Calculations on cyclo-CH2CH2CH2CHCH adsorbed on Ru(10-15) with detailed balance with unit sticking on RPBE//rev-vdW-DF2 (remark: the same calculation in rev-vdW-DF2 missed its lab check on binding energies) yield a log10 k_des(200 °C) in s⁻¹ of 9.0, a log10 k_des(300 °C) in s⁻¹ of 10.5 and a log10 k_des(400 °C) in s⁻¹ of 11.5.

Calculations on MoCl4* on Si-terminated t-MoSi2(112) with detailed balance with unit sticking on optB88-vdW//rev-vdW-DF2 (remark: the same calculation in rev-vdW-DF2 missed its lab check on binding energies) yield a log10 k_des(200 °C) in s⁻¹ of -10.1, a log10 k_des(300 °C) in s⁻¹ of -5.3 and a log10 k_des(400 °C) in s⁻¹ of -1.9.

With detailed balance with unit sticking on r²SCAN+rVV10//rev-vdW-DF2, we obtain for the CH3CH2CHCH2/Mo(110) adsorption system (remark: the same calculation in rev-vdW-DF2 missed its lab check on binding energies) a log10 k_des(200 °C) in s⁻¹ of -5.2, a log10 k_des(300 °C) in s⁻¹ of -1.1 and a log10 k_des(400 °C) in s⁻¹ of 1.7.

Calculations on c-CH(SiCl3)CHCHCHCH adsorbed on TiSi(210) with Si termination (cell axes b < c < a) with detailed balance with unit sticking on optB88-vdW//rev-vdW-DF2 (remark: the same calculation in rev-vdW-DF2 missed its lab check on binding energies) yield a log10 k_des(200 °C) in s⁻¹ of 6.0, a log10 k_des(300 °C) in s⁻¹ of 8.0 and a log10 k_des(400 °C) in s⁻¹ of 9.3.